Computed values

With r²SCAN, against HSE06's band edges, we obtain for Sc on Ti's site in Sr2Ti3O8 [C2/m] a donor energy level below the bottom of the conduction band of 3.54 eV, an acceptor ionization energy ΔE_A from the valence band edge of 1.05 eV and an ionisation energy of the defect's deepest level with respect to the closer band edge of 1.05 eV.
With r²SCAN, against HSE06's band edges, we obtain for phosphorus at an interstitial site (Pᵢ) in MgZn₂S₃ [Cmc2₁, no. 36] a donor energy level below the bottom of the conduction band of 2.49 eV, an acceptor ionization energy ΔE_A from the valence band edge of 2.26 eV and an ionisation energy of the defect's deepest level with respect to the closer band edge of 1.57 eV.
With r²SCAN, against HSE06's band edges, we obtain for a cobalt-on-zinc substitution (Co_Zn) in ZnInGaO₄ [R3m, no. 160] a donor energy level below the bottom of the conduction band of 1.03 eV, an ionisation energy of the defect's deepest level with respect to the closer band edge of 1.03 eV, a defect PL peak position of 1.23 eV and a defect capture barrier E_b (classical) of 0.50 eV.
With r²SCAN, against HSE06's band edges, we obtain for manganese at an interstitial site (Mnᵢ) in Zn₃TeS₂ [Cc, no. 9] a donor energy level below the bottom of the conduction band of 0.52 eV, an acceptor ionization energy ΔE_A from the valence band edge of 2.53 eV and an ionisation energy of the defect's deepest level with respect to the closer band edge of 0.71 eV.
With r²SCAN, against HSE06's band edges, we obtain for bromine at an interstitial site (Brᵢ) in ordered Cd₀.₅Zn₀.₅GeP₂ [I4̄, no. 82] a donor energy level below the bottom of the conduction band of 0.51 eV and an ionisation energy of the defect's deepest level with respect to the closer band edge of 0.51 eV.
With r²SCAN+rVV10, against HSE06's band edges, we obtain for cobalt at an interstitial site (Coᵢ) in stannite-type Cu₂ZnSiTe₄ a donor energy level below the bottom of the conduction band of 0.42 eV and an ionisation energy of the defect's deepest level with respect to the closer band edge of 0.42 eV.
With r²SCAN, against HSE06's band edges, we obtain for phosphorus at an interstitial site (Pᵢ) in ordered CuGa₀.₅Al₀.₅S₂ [I4̄, no. 82] a donor energy level below the bottom of the conduction band of 1.73 eV, an acceptor ionization energy ΔE_A from the valence band edge of 1.53 eV and an ionisation energy of the defect's deepest level with respect to the closer band edge of 1.07 eV.
Calculations on interstitial Mg in As2O3 [P21] with r²SCAN+rVV10, against HSE06's band edges yield a donor energy level below the bottom of the conduction band of 2.11 eV and an ionisation energy of the defect's deepest level with respect to the closer band edge of 2.11 eV.
With r²SCAN, against HSE06's band edges, we obtain for interstitial H in Al2SiTe [I-42d] a donor energy level below the bottom of the conduction band of 0.78 eV, an ionisation energy of the defect's deepest level with respect to the closer band edge of 0.78 eV, an acceptor ionization energy ΔE_A from the valence band edge of 0.82 eV and an E_f(H_i⁺, E_F = E_VBM) of 0.62 eV.
Calculations on a calcium-on-scandium substitution (Ca_Sc) in Sc₂TiO₅ [Cmc2₁, no. 36] with r²SCAN, against HSE06's band edges yield a donor energy level below the bottom of the conduction band of 3.93 eV, an acceptor ionization energy ΔE_A from the valence band edge of 1.19 eV and an ionisation energy of the defect's deepest level with respect to the closer band edge of 1.19 eV.
Calculations on magnesium at an interstitial site (Mgᵢ) in HgGa₄Sb₄Te [R3m, no. 160] with a hydrogen-like model (on r²SCAN's band mass) (remark: a hydrogen-like estimate) yield a donor energy level below the bottom of the conduction band of 0.00 eV and an ionisation energy of the defect's deepest level with respect to the closer band edge of 0.01 eV.
Calculations on Ti on Y's site in YAl3N4 [Cm] with r²SCAN, against HSE06's band edges yield a donor energy level below the bottom of the conduction band of 0.75 eV and an ionisation energy of the defect's deepest level with respect to the closer band edge of 0.75 eV.
Calculations on interstitial Na in rock-salt CaO [Fm-3m] with a hydrogen-like model (on r²SCAN's band mass) (remark: a hydrogen-like estimate) yield a donor energy level below the bottom of the conduction band of 0.04 eV and an ionisation energy of the defect's deepest level with respect to the closer band edge of 0.04 eV.
Calculations on Co on Te's site in BaTeS3 [Pnma] with r²SCAN+rVV10, against HSE06's band edges yield a donor energy level below the bottom of the conduction band of 1.91 eV, an acceptor ionization energy ΔE_A from the valence band edge of 1.20 eV and an ionisation energy of the defect's deepest level with respect to the closer band edge of 1.20 eV.
With r²SCAN, against HSE06's band edges, we obtain for chromium at an interstitial site (Crᵢ) in ordered CdGe₀.₅Si₀.₅P₂ [I4̄, no. 82] a donor energy level below the bottom of the conduction band of 0.49 eV and an ionisation energy of the defect's deepest level with respect to the closer band edge of 0.49 eV.
With r²SCAN, against HSE06's band edges, we obtain for copper at an interstitial site (Cuᵢ) in monoclinic Y₂MoO₆ a donor energy level below the bottom of the conduction band of 0.74 eV, an acceptor ionization energy ΔE_A from the valence band edge of 3.22 eV and an ionisation energy of the defect's deepest level with respect to the closer band edge of 1.65 eV.